{"compound": "Ba₃MnO₉Ti₂", "space_group": "P3̄m1", "method": "BLYP", "highest spin moment of any atom [Bohr magnetons]": 2.609}
{"compound": "Zr3VSe8", "space_group": "R-3m", "system": "sheet, 2 layers", "method": "vdW-DF", "work function φ [eV]": 5.77}
{"compound": "CaTi2Ir3", "space_group": "P4/mmm", "system": "neutral Ca interstitial, 54-atom cell", "method": "r²SCAN", "remark": "doubtful", "N(E) within ~0.4 eV of E_F [states/eV per atom]": 0.471}
{"compound": "Mo₃PtSe₄Te₄", "space_group": "R3m", "method": "PET-MAD-S 1.6 (machine-learned potential)", "elastic stiffness c44 [GPa]": 26.39, "frequency of the highest optical mode at Γ in the computed cell [cm-1]": 308.7, "Voigt-Reuss-Hill Poisson ratio ν_VRH": 0.288, "polycrystalline P-wave velocity [km s⁻¹]": 3.664, "transverse sound velocity v_t of the polycrystalline aggregate [km s⁻¹]": 1.998, "θ_D from elastic constants [K]": 232.0}
{"compound": "HfSiO4", "space_group": "I41/amd", "method": "HSE", "computed width of the largest electronic gap close to E_F [eV]": 7.238, "computed energy gap between occupied and unoccupied states [eV]": 7.238, "measured": "HfSiO4 (amorphous): band gap = 6.0 eV"}
{"compound": "AsNb₂P", "space_group": "C2", "system": "C atom occupying a P lattice site (CP) (site 2 of 2), sublattice concentration 1/9", "method": "SG4", "remark": "doubtful: it includes the strain energy of another functional's geometry", "substitution energy E_sub [eV]": 2.93}
{"compound": "Cu3Si", "space_group": "P63/mmc", "system": "(0001) surface, 6.1 Å film", "method": "LDA", "remark": "doubtful", "N(E) within ~0.2 eV of E_F [states/eV per atom]": 0.345}
{"compound": "Sr3ZnN", "space_group": "Pm-3m", "system": "neutral Zn vacancy, 35-atom cell, from the pure elements", "method": "r2SCAN+SOC", "E_form [eV]": 0.42}